- HfNbN2 in Pbcm, neutral Hf on the Nb site, 32-atom supercell, elemental reference states: DFT (PBEsol) formation energy -1.00 eV
- BaZnIn4 (110) surface in Cmcm, 13.5 Å thick layer: HSE12s (remark: doubtful: it includes the strain energy of another functional's geometry) surface energy 0.52 J/m2
- wurtzite ZnS in P63mc, Hf substituting for Zn, 1 in 18: SevenNet-l3i5 (machine-learned potential) substitution energy -0.36 eV
- CoNiCu (110) surface in P4mm, 5.2 Å thick layer: HSE06 hybrid DFT (remark: doubtful: it includes the strain energy of another functional's geometry) surface energy 1.41 J/m2
- CaGa4O7 in C2/c, Ti on the Ca site, site fraction 1/4: r2SCAN meta-GGA (remark: doubtful: the moment doesn't fit the electron count, so bands are partly filled on this k-mesh) theoretical widest gap near the Fermi level 3.276 eV, theoretical gap between filled and empty levels 0.000 eV
- Ti3Ir2In3 in P-62m: r²SCAN+SOC density of states within about 0.2 eV of the Fermi level 0.339 states/eV per atom
- In4Ga3P2As5 in R3m, neutral P interstitial, 42-atom cell, from the pure elements: SCAN+rVV10 (remark: doubtful: it includes the strain energy of another functional's geometry) formation energy 1.93 eV
- BaSrPt8B2 in P6/mmm, neutral Ba interstitial, periodic cell with 36 atoms: r2SCAN meta-GGA (remark: doubtful: a label or description may not fit the structure that was computed) largest shift of a host atom 1.347 Å
- GdNbO4 (010) surface in P2/c, 10.9 Å thick layer: HSE03 largest spin moment on one atom 6.935 μB
- Sc3Pt2Sn3 in P31m, neutral Sc vacancy, 24-atom cell, from the pure elements: BEEF-vdW (remark: doubtful: it includes the strain energy of another functional's geometry) formation energy 2.15 eV
- MgGa2Se2Te2 in P1, Ca substituting for Mg, 1 in 5: r²SCAN+rVV10 (remark: doubtful: it includes the strain energy of another functional's geometry) substitution energy -0.91 eV
- CdHg6SeTe4S2 in Cm: CAM-B3LYP theoretical band gap 2.09 eV
- Na2LaSbTe4 in P2/m: HSE06 hybrid DFT formation energy -1.05 eV/atom
- GaAl2As3 in Cmc21: HSE06 hybrid DFT theoretical widest gap near the Fermi level 1.971 eV, theoretical gap between filled and empty levels 1.971 eV
- Ca2ScSbO6 in P21/c, (010) surface, 11.3 Å film: HISS+SOC (remark: doubtful: it includes the strain energy of another functional's geometry) surface energy 1.55 J/m2
- Hg2ZnTe3 (11-20) surface in P3m1, 4.5 Å thick layer: HSE06 hybrid DFT theoretical smallest direct gap 2.262 eV